Simulation summary

crystal & space group & system & functional & remark & result \\
\hline
spinel zinc chromite & - & (111) surface & DFT-r2SCAN & on (111), N next to Cr, H to O & DFT-r2SCAN reaction barrier for NH$_3$ dissociation from the adsorbed molecular precursor 0.13 eV \\
Sc4Bi2O & I4/mmm & (001) surface & DFT-r2SCAN & on (001), next to Sc & DFT-r2SCAN reaction barrier for NH$_3$ dissociation from the adsorbed molecular precursor 1.52 eV; DFT-r2SCAN reaction barrier for NH$_3$ dissociation starting from the free molecule and clean surface 0.50 eV; r2SCAN TS energy for NH$_3$ dissociation relative to the gas-phase molecule and clean surface 0.502 eV \\
YNi$_4$P$_2$ & #136 & (100) surface & DFT-r2SCAN & on (100), N next to Y, H to Ni and Y & DFT-r2SCAN reaction barrier for NH$_3$ dissociation from the adsorbed molecular precursor 0.76 eV; r2SCAN TS energy for NH$_3$ dissociation relative to the gas-phase molecule and clean surface -0.397 eV; final-state energy for NH$_3$ dissociation onto adjacent sites (r2SCAN) -0.92 eV \\
rock-salt TiN & Fm-3m & (100) surface & DFT-r2SCAN & on (100), N next to Ti, H to N and Ti & DFT-r2SCAN reaction barrier for NH$_3$ dissociation from the adsorbed molecular precursor 0.97 eV; DFT-r2SCAN reaction barrier for NH$_3$ dissociation starting from the free molecule and clean surface 0.29 eV; r2SCAN TS energy for NH$_3$ dissociation relative to the gas-phase molecule and clean surface 0.286 eV \\
L21 Co$_2$VAl & - & (110) surface & DFT-r2SCAN & on (110), N next to Co and V, H to Co & DFT-r2SCAN reaction barrier for NH$_3$ dissociation from the adsorbed molecular precursor 0.81 eV; r2SCAN TS energy for NH$_3$ dissociation relative to the gas-phase molecule and clean surface -0.341 eV \\
Sc$_4$In$_2$O & #139 & (001) surface & DFT-r2SCAN & on (001), N next to Sc, H to In and Sc & DFT-r2SCAN reaction barrier for NH$_3$ dissociation from the adsorbed molecular precursor 1.13 eV; r2SCAN TS energy for NH$_3$ dissociation relative to the gas-phase molecule and clean surface -0.064 eV \\
Na$_2$Ag$_5$Zn$_5$ & #47 & (001) surface & DFT-r2SCAN & on the NaZn side of (001), next to Na and Zn & DFT-r2SCAN reaction barrier for NH$_3$ dissociation from the adsorbed molecular precursor 1.16 eV; DFT-r2SCAN reaction barrier for NH$_3$ dissociation starting from the free molecule and clean surface 0.66 eV; r2SCAN TS energy for NH$_3$ dissociation relative to the gas-phase molecule and clean surface 0.661 eV \\
Ba2Nb5O9 & P4/mmm & (001) surface & DFT-r2SCAN & on the BaO side of (001), N next to Ba, H to Ba and O & DFT-r2SCAN reaction barrier for NH$_3$ dissociation from the adsorbed molecular precursor 0.42 eV; r2SCAN TS energy for NH$_3$ dissociation relative to the gas-phase molecule and clean surface -0.142 eV \\